Computed values

the reaction CNH2* → NH2* + C* on Al-terminated Al3Ti(110) was studied in rev-vdW-DF2 (remark: not checked against measurements), where its ΔE_rxn (species adsorbed separately) equals -0.58 eV.
The reaction O-H* + HfCl4 → O-HfCl3* + HCl at a full inhibitor layer of butylphosphonic acid (bound by BuPO3H2 + OH* → PC4H10O3* + H2O; 3.4 per nm²) on amorphous SiO2 surface bearing 4.1 OH groups per nm² (surface cell area 1.45 nm²) was studied in rev-vdW-DF2//r2SCAN+rVV10 (remark: not checked against measurements; one patch of a glass that a learned potential made; the separated products may be too high; the slab has a lower form), where its reaction energy from the separated reactants to the separated products equals 0.14 eV.
Within optB88-vdW//rev-vdW-DF2, bond scission in C2H5* forming C2H4* + H* on Al-terminated θ-CuAl2(001) after preadsorption of 10.9 N atoms nm⁻² (supercell area of 1.46 nm²) (remark: not checked against measurements; the surface itself rearranges; may include a further rebuilding of the surface) is found to have a ΔE_rxn (species adsorbed separately) of 0.90 eV.
The reaction O-H* + MoO2Cl2 → O-MoOCl2(OH)* on amorphous Ta2O5 surface bearing 4.7 OH groups per nm² (surface cell area 1.27 nm²) was studied in optB88-vdW//r2SCAN+rVV10 (remark: not checked against measurements; one patch of a glass that a learned potential made; other bonds change too; the slab has a lower form), where its annealed-surface reaction energy, separated reactants to adsorbed products equals -1.76 eV.
Within optB88-vdW//rev-vdW-DF2, the reaction Zr(MeCp)* → Zr* + (MeCp)* on Si-terminated ZrSi2(021) (axes c < a < b) (remark: this method puts whole depositions too far uphill) is found to have a ΔE_rxn (species adsorbed separately) of 1.85 eV.
Within r2SCAN on r2SCAN+rVV10 geometries, the reaction Si-O + NH3 → Si-NH2 + H-O of one molecule with one Si-O bond in organosilicate glass (SiCOH) with one methyl group to each Si (modelled as Si22C22O33H66) (at one 1.62 Å bond picked as typical, with the attacked Si bonded to 3 O and 1 C, and the leaving O to 2 Si at an angle of 150° to the bond) (remark: the same calculation in r2SCAN+rVV10 missed its lab check on reaction energies; the glass is a bond-switching model) is found to have an energy of the product minus that of the free molecule plus the empty glass of 0.51 eV.
Within optB88-vdW//r2SCAN+rVV10, the reaction Si-H* + Ge2H6 → Si-GeH3* + GeH4 on Si(100)-(2×1), with one H on each dimer atom (1.18 nm² cell) (remark: not checked against measurements) is found to have a reaction energy (from the separated reactants to the separated products, with the product in its lowest form found) of -0.19 eV.
The etch step *AuF2 + *F → AuF3(g) (the Au is an adatom, and takes F from the terrace) on Au(111) with 7.7×10¹⁴ F/cm² on its terrace (1.16 nm² supercell) was studied in rev-vdW-DF2//r2SCAN+rVV10 (remark: not checked against measurements), where its E_rxn to the isolated products equals 1.77 eV, its reaction energy to the adsorbed products, before desorption equals 0.29 eV, its reaction energy of the product desorption step equals 1.49 eV, its E_rxn to the adsorbed product (lowest-energy configuration found) equals 0.06 eV and its product desorption energy from the most stable adsorption geometry found equals 1.71 eV.
c-[C(C(C)(CH))CCC(CH3)(O)CHCH]* + O* → c-[C(C(C)2)CCC(CH3)(O)CHCH]* + OH* on Ru(10-11) was studied in r2SCAN+rVV10//rev-vdW-DF2 (remark: not checked against measurements), where its ΔE_rxn (species adsorbed separately) equals 0.75 eV.
Within rev-vdW-DF2//r2SCAN+rVV10, the reaction O-H* + MoO2Cl2 → O-MoO2Cl* + HCl at a full inhibitor layer of 3-hexyne (bound by hexyne + H* → C6H11*; 2.7 per nm²), less one molecule per cell, on a-MoO3 surface (4.1 OH nm⁻²) representing the native oxide of molybdenum (surface cell area 1.46 nm²) (remark: not checked against measurements; one patch of a glass that a learned potential made) is found to have a reaction energy from the separated reactants to the separated products of 0.49 eV.
The reaction NH2* + EtOH → OEt* + NH3 (EtOH = ethanol) on NH2/NH3-terminated AlN(0001), with NH2 on 3/4 and NH3 on 1/4 of the topmost Al atoms (surface cell area 1.00 nm²) was studied in HSE06-D3(BJ)//r2SCAN+rVV10 (remark: not checked against measurements; the gaseous product is hardly bound there; the polar slab has an unscreened field), where its E(adsorbed products) − E(separated reactants) equals 2.33 eV.
the fragmentation of surface-bound Rh(cyclo[CCHCHCHCH])(cod) into Rh(cod) and cyclo[CCHCHCHCH] adsorbates on rhodium (211) (cod: 1,5-cyclooctadiene) was studied in rev-vdW-DF2 (remark: this method puts whole depositions too far uphill), where its ΔE_rxn (species adsorbed separately) equals -0.37 eV.
Within RPBE//rev-vdW-DF2, the reaction SiCl3N(CH3)2* → N(CH3)2* + SiCl3* on Si-terminated NiSi2(111) (remark: not checked against measurements) is found to have a ΔE_rxn (species adsorbed separately) of -0.57 eV.
dissociation of adsorbed CH2NH2 into CHNH2* and H* on Si-terminated t-MoSi2(112) (tetragonal) was studied in r2SCAN+rVV10//rev-vdW-DF2 (remark: not checked against measurements; the surface itself rearranges), where its ΔE_rxn (species adsorbed separately) equals 0.30 eV.
the surface dissociation step CH3C(CH)O* + * → CH3CCH* + O* on N/Ti-terminated TiN(100) was studied in RPBE//rev-vdW-DF2 (remark: not checked against measurements), where its ΔE_rxn (species adsorbed separately) equals 1.08 eV.
The reaction Ru(tmm)(CO)3 → C7H5O3Ru* + H* (by C-H scission; Ru(tmm)(CO)3 = tricarbonyl(trimethylenemethane)ruthenium) at a full inhibitor layer of butanal (bound by butanal → C4H7O* + ½ H2; 4.0 per nm²), less one molecule per cell, on clean (110) surface of tungsten (surface cell area 1.48 nm²) was studied in rev-vdW-DF2//r2SCAN+rVV10 (remark: not checked against measurements; no path to this product was searched; the inhibitors move aside, over an unknown barrier), where its E(adsorbed products) − E(separated reactants) equals -2.09 eV.
Within optB88-vdW//rev-vdW-DF2, the decomposition of surface-bound BHF to surface-bound BF and hydrogen adatom on Mo(321) (remark: not checked against measurements) is found to have a ΔE_rxn (species adsorbed separately) of -0.40 eV.
Within rev-vdW-DF2, the reaction C2H2* → 2 CH* on Mo/N-terminated β-Mo2N(001) (remark: not checked against measurements) is found to have a ΔE_rxn (species adsorbed separately) of -1.09 eV.
Within optB88-vdW//rev-vdW-DF2, the reaction Al(Me-amd)* → Al* + Me-amd* on Al/Rh-terminated RhAl(110) (Me-amd: N,N'-dimethylacetamidinate) (remark: this method puts whole depositions too far uphill) is found to have a ΔE_rxn (species adsorbed separately) of 0.98 eV.
Within optB88-vdW//r2SCAN+rVV10, the reaction O-[C5H13O2Si]* + HfCl4 → O-HfCl3* + [C5H13O2Si]Cl* at a full inhibitor layer of trimethoxy(propyl)silane (bound by Si(nPr)(OMe)3 + H* → SiC5H13O2* + CH4O; 2.0 per nm²) on amorphous TiO2 surface bearing 4.1 OH groups per nm² (surface cell area 1.46 nm²) (remark: not checked against measurements; one patch of a glass that a learned potential made) is found to have an E(adsorbed products) − E(separated reactants) of -0.72 eV.
Within optB88-vdW//r2SCAN+rVV10, the reaction [C2H5O]* + MoO2Cl2 → Cl* + [C2H5O]MoO2Cl at a full inhibitor layer of ethanol (bound by EtOH + OH* → C2H5O* + H2O; 4.5 per nm²) on hydroxylated monoclinic ZrO2 (-111) surface with a bridging OH density of 4.5 nm⁻² (surface cell area 1.33 nm²) (remark: not checked against measurements; other bonds change too) is found to have a reaction energy from the separated reactants to the separated products of 0.11 eV.
the reaction CH3C(CH3)NC(CH3)NC(CH2)CH2* + O* → CH3C(CH2)NC(CH3)NC(CH2)CH2* + OH* on Cu(111) was studied in rev-vdW-DF2 (remark: not checked against measurements), where its ΔE_rxn (species adsorbed separately) equals -0.50 eV.
Within optB88-vdW//rev-vdW-DF2, SiF3N(CH3)2* dissociation to N(CH3)2* and SiF3* on the silicon-terminated (021) surface of C49-phase TiSi2 (a < c < b setting) (remark: not checked against measurements) is found to have a ΔE_rxn (species adsorbed separately) of -0.62 eV.
CH3N(CH)CH2(ads) → CH3N(C)CH2(ads) + H(ads) on Ni-terminated δ-Ni2Si(100) (axes b < a < c) was studied in optB88-vdW//rev-vdW-DF2 (remark: not checked against measurements), where its ΔE_rxn (species adsorbed separately) equals 0.68 eV.